compound  case  method  remark  result
H2 adsorbed on bare Co(0001)  coverage 1.19 per nm², intact  rev-vdW-DF2  partly dissociated, with a bond stretched by over 18%; at best metastable, as a reacted form is lower in r2SCAN+rVV10  shortest adsorbate–surface H–Co distance 1.60 Å
reaction 1/2 [RuF5]2(g) + 9/2 SiH3Cl(g) → RuSi(s) + 5/4 SiF4(g) + 9/4 SiCl2(g) + 27/4 H2(g)  -  rev-vdW-DF2  this method missed its lab check, putting depositions too far uphill  E_elec(products) − E_elec(reactants) -8.35 eV; Gibbs free energy change at 200 °C for gaseous reactants and products each at 1 bar -11.57 eV; Gibbs free energy change at 300 °C for gaseous reactants and products each at 1 bar -12.17 eV; Gibbs free energy change at 400 °C for gaseous reactants and products each at 1 bar -12.77 eV